First-principles data

When an N atom (bonded to C and Mo, and to Cu of the surface) of intact adsorbed Mo(NtBu)2(NMe2)2 on pristine copper (111) substrate (at a coverage of 0.67/nm²) is calculated with PBEsol ΔSCF on r2SCAN+rVV10 geometries (remark: its lab check passed, but had no case like this), the N 1s binding energy (referenced to the Fermi level, calibrated to one measured line) is 397.76 eV.
We ran r2SCAN on boundary diffusion of the substitutional-S/Al-site-vacancy pair along the Σ3 (111) symmetric tilt boundary with [1-10] tilt axis in CsCl-type RhAl (remark: not checked against measurements) and found that its defect segregation energy, E_seg, from the RhAl bulk to the boundary (negative for attraction) is -1.97 eV.
We ran r2SCAN on r2SCAN+rVV10 geometries on a Si atom (in C3H9Si; bonded to 3 C, and to O of the surface) of reacted SiMe3F (split into C3H9Si (on O) and F (on Hf)) on clean m-HfO2(-111) (at a coverage of 0.76/nm²) (remark: other products may be lower) and found that its ground-state Bader charge of Si is 2.90 e, its Si Bader charge (core-hole state, incl. hole charge) is 2.21 e and its Bader electron gain ΔN of the adsorbate in response to core ionization (overestimates the transferred charge) is 0.25.
We ran r2SCAN on HSE06 geometries on substitutional Rh on the Ga site in monoclinic IGZO (InGaZnO4) [P2/m] (Ga and Zn ordered in rows, charge 0, spin 1, about Cs symmetry, nucleus: Ga with 5 O at 1.90 to 2.08 Å, 3.07 Å from the atom with the most spin) (remark: the isotropic part lacks core polarization; in a test radical the isotropic part was over 25% off the all-electron value) and found that its Fermi contact term for ⁶⁹Ga is -15.1 MHz and its anisotropic part (A∥ − a_iso)/2 of the ⁶⁹Ga hyperfine interaction is 0.47 MHz.
We ran r2SCAN+rVV10 on the removal of one surface atom as ZrO2(g) on initially bare ZrN(100), after replacing 4.8 N per nm² by 2 O each (0.84 nm² slab cell) (remark: not checked against measurements; a rebuilt layer, which a real surface needn't reach; an upper bound) and found that its ΔE_rem (minimum over sites found, any ligands supplied by the surface) is 7.88 eV.
We ran DD-PBE0 on HSE06 geometries on substitutional Mg on the In site paired with substitutional Mg on the In site in bixbyite indium oxide [Ia-3] (charge -1, spin 1/2, on the In site with 6 O at a mean 2.18 Å and the In site with 6 O at a mean 2.19 Å, about C1 symmetry, nucleus: In with 6 O at 2.12 to 2.27 Å, 2.27 Å from the atom with the most spin) (remark: this charge is never the stable one; the isotropic part lacks core polarization) and found that its A_iso(¹¹⁵In) is -65.1 MHz and its axial hyperfine parameter b for indium-115 (with A∥ = a + 2b) is -2.78 MHz.
When a Cl atom (in Cl5Si2; bonded to Si; one of 5 alike) of reacted Si2Cl6 (split into Cl5Si2 (on O) and Cl (on Zn)) on hydroxylated wurtzite ZnO(0001) surface with 5.6 OH per nm² in bridge sites (at a coverage of 0.92/nm²) is calculated with PBEsol ΔSCF on r2SCAN+rVV10 geometries (remark: its lab check passed, but had no case like this; the slab has an unscreened polarization field; the slab's own field lowers the top's lines by roughly 0.2 eV against the substrate's; other products may be lower), the EB(Cl 2p3/2) (adsorbate-free surface E_vac = 0, calibrated to one experimental line) is 203.83 eV.
We ran HISS on an O vacancy defect paired with substitutional Sc on the Hf site in ordered Hf0.5Zr0.5O2 [Pc] (O position, neighbour shell 2 Hf + 2 Zr averaging 2.19 Å, spin moment 0 μB at q = -1, 1 μB at q = -2) (remark: the pair isn't bound at some charges; the host also self-traps holes; such values missed their lab check) and found that its PL FWHM (0 K, hole capture, initial charge -2) is 0.51 eV.
When a Cl atom (bonded to 3 La of the surface) of reacted SiCl4 (split into Cl3Si (on La and O) and Cl (on La)) on bare (0001)-oriented slab of hexagonal La2O3 (at a coverage of 0.83/nm²) is calculated with PBEsol ΔSCF on r2SCAN+rVV10 geometries (remark: not checked against measurements; other products may be lower; a little less sure, as it converged slowly), the ΔBE(Cl 2p3/2) vs. Cl bonded to Si in SiCl4(g) is -4.30 eV.
When a freestanding (011)-oriented ZrO2 thin film 4 cation layers thick, cut from the ferroelectric orthorhombic Pca2_1 phase (polar axis ∥ c, H2O adsorbed on both sides (3 per side per 38 Å² cell), the positive side losing 1 H⁺ per cell to the negative side) is calculated with r2SCAN on r2SCAN+rVV10 geometries (remark: not checked against measurements; some molecules are loosely bound and turn easily; sensitive to the arrangement of H), the vacuum level on the side the polarization points toward minus that on the opposite side is -0.74 eV.
When Si3Ge (P-4m2) doped with 3.8×10²⁰ cm⁻³ phosphorus (1.04% of the Si sites) (ordered alloy, neutral-dopant supercell, site adjacent to 4 Si atoms, cell held at the pristine r2SCAN lattice, -42m point symmetry at the site, spin-orbit coupling omitted) is calculated with HSE06 on r2SCAN geometries (remark: not checked against measurements; another form is close in energy, and other methods may prefer it), the energy of the conduction valley at 0.33 along Γ→Z above the CBM, undoped host is 0.180 eV and the change in the conduction valley energy at 0.33 of the Γ→Z path relative to the band edge due to doping is -0.021 eV.
We ran B3LYP-D4/C-PCM on HF-induced cleavage of the Si-C bond of SiF3-CH2F in water (cluster model of an as-deposited or plasma-treated low-k film) (extra explicit waters: 3, etchant: 1 M, mechanism: associative) (remark: this method missed its lab check) and found that its Gibbs free energy increase at 25 °C between the two points that define the ωB97M-V barrier is 145.5 kJ/mol.
When the reaction Ge-Ge + HCl → Ge-Cl + H-Ge of one molecule with one Ge-Ge bond in amorphous-phase GeSe (reacting bond 2.6 Å long, chosen for a low transition-state energy, attacked atom Ge bonded to 3 Se and 1 Ge, leaving atom Ge bonded to 2 Se and 1 Ge, angles 92° and 93° to the bond) is calculated with r2SCAN on r2SCAN+rVV10 geometries (remark: not checked against measurements; a learned potential made the glass), the energy of the pre-reaction complex relative to the gas-phase molecule and the bare glass is 0.33 eV.
When V on Si's site at the Si core of the 30° Shockley partial in SiC [F-43m] (Burgers vector 1/6⟨112⟩, line along ⟨110⟩, glide plane (111), core structure: glide set, with its core atoms paired along the line, one defect per 12.3 Å of line) is calculated with HSE06 on r2SCAN geometries (remark: not checked against measurements), the thermodynamically stable defect charge state at the core, midgap Fermi level is 0.00 e, the thermodynamically stable defect charge state in bulk, midgap Fermi level is 1 e, the (+1/0) transition level above the bulk valence band maximum for the defect at the dislocation core is 0.90 eV, the (0/-1) transition level above the bulk valence band maximum for the defect at the dislocation core is 1.95 eV, the ε(+1/0) − E_VBM in the bulk is 1.16 eV and the ε(0/-1) − E_VBM in the bulk is 2.08 eV.
We ran PBEsol + defect scattering theory on a Zr vacancy defect paired with the H interstitial in orthorhombic zirconium disilicide (ZrSi2) [Cmcm] (remark: not checked against measurements) and found that its direction-averaged residual resistivity per atomic percent in the dilute limit is 35.6 μΩ cm per at.%.
We ran RPBE//rev-vdW-DF2 on Si2H6 adsorbed on Ni-precovered (15.6 nm⁻²) Si-terminated NiSi2(111) (slab cell with a surface area of 1.15 nm²) (remark: the same calculation in rev-vdW-DF2 missed its lab check on clean surfaces; the surface itself rearranges; an adsorbate has partly split) and found that its energy of adsorption (negative = exothermic) is -1.53 eV.
When the band of the bend of SiH bonded to three Si (2 modes per cell) at the reacting site after the step SiH2Cl2(g) → SiHCl2* + H* (at an adatom and the nearest rest atom (bare Si and bare Si)) on clean Si(111)-2×2 with adatoms (1.5 nm² per periodic cell) is calculated with PBEsol (remark: not checked against measurements; the product may have lower forms; rough, from few k-points), the in-plane IR intensity per cell (x + y) is 570 km/mol.
We ran HSE06 ΔSCF on r2SCAN geometries on an In atom (with a share of the trapped electrons; neighbours O at 2.13, 2.17, 2.27 and 2.36 Å; nearest metal Zn at 2.61 Å; 5.11 Å from the defect) at an O vacancy holding one H (charge -1; as H on metal; the missing O was bonded to 1 Ga and 2 Zn; nearest metals Ga at 1.8 Å, Zn at 1.9 Å, Zn at 2.5 Å, Ga at 2.9 Å and Zn at 3.4 Å) in a-In–Ga–Zn–O with cation ratio In:Ga:Zn = 1:3:6 (remark: not checked against measurements; a learned potential made the glass; it may ionize in a larger cell; metals trap two of the electrons, and in HSE06 such forms are almost never as stable as charge +1; without the cell's charged background, about 0.2 eV higher per unit of positive charge) and found that its indium 3d core-level binding energy minus its mean value in the film without defects is -1.12 eV.
When water attack on cluster-modeled SiCN (Si(NH2)3-N(CH3)SiH3) with Si-N bond rupture in aqueous solution (extra explicit H2O: 3, medium: pure water, mechanism: associative) is calculated with PBE0-D3(BJ)/SMD//B3LYP-D4 (remark: this method missed its lab check), the ΔG of the reactant complex vs. separated reactants (25 °C) is -1.2 kJ/mol, the free energy of the hydrogen-transfer transition state TS2 with respect to the isolated reactants at 25 °C is 11.5 kJ/mol, the second-intermediate free energy referenced to the free reactants (adduct, 25 °C) is -5.4 kJ/mol and the Gibbs free energy of TS3 (Si-O bond formation) relative to the separated reactants at 25 °C is 56.9 kJ/mol.
We ran harmonic transition-state theory on rev-vdW-DF2 on the reaction Ru(dmbd)* → Ru(CH3C(CH)C(CH2)CH3)* + H* on Ru/Si-terminated CsCl-type RuSi(110) precovered with 14.4 Si per nm² (0.97 nm² cell, dmbd: 2,3-dimethylbutadiene) (remark: this method missed its lab check on clean surfaces' barriers; the barrier may be too high, as the path starts above the reactants' lowest state; the surface itself rearranges; the layer rearranges into a higher form than its reference, and a lower one may exist; the barrier may be too low, as DFT didn't follow the whole path) and found that its log₁₀ of the forward rate constant kf (s⁻¹) at 200 °C is -6.7, its log₁₀ of the forward rate constant kf (s⁻¹) at 300 °C is -3.3 and its log₁₀ of the forward rate constant kf (s⁻¹) at 400 °C is -1.0.
We ran r2SCAN+rVV10 on a bilayer of GaSe-type Ga2SeTe (Se-Ga-Ga-Te from the bottom) in AbbA BaaB stacking (bottom-up stacking notation, uppercase anions) (remark: not checked against measurements) and found that its change in electrostatic potential from the bottom vacuum to the top vacuum is 686.2 mV and its electron transfer from the bottom layer to the top layer is 0.95 ×10¹² cm⁻².
When the Ag interstitial in α-quartz germanium dioxide [P3_121] is calculated with G0W0 from r2SCAN + r2SCAN relaxation energies (remark: a lower state may be missing; less sure for a partly filled d or f shell; an unsure finite-size correction; the host's gap may be too narrow; not converged with the cell's size; not checked against measurements), the (+2/+1) defect level above the top of the valence band is 1.31 eV.
When monoclinic (P21/c) Hf0.5Zr0.5O2 with Al on 6.25% of the cation sites, Ti on 3.12% of the cation sites and compensating vacancies on 1.56% of the O sites (stress-free, one quasi-random Zr15Hf14Al2TiO63 cell) is calculated with r2SCAN+rVV10 (remark: not checked against measurements), the relative energy (polar Pca2_1 phase = 0) is -29.3 meV per formula unit.
We ran RPBE//rev-vdW-DF2 on H loss from Nb(CH3)3Cl2* to give Nb(CH2)(CH3)2Cl2* and H* on the Si-terminated (10-12) facet of NbSi2 already carrying 5.2 I adatoms per nm² (slab cell with a surface area of 1.53 nm²) (remark: it binds differently on the clean surface) and found that its transition-state destabilisation relative to the clean surface, both energies referenced to the gas (positive = less stable) is 1.21 eV.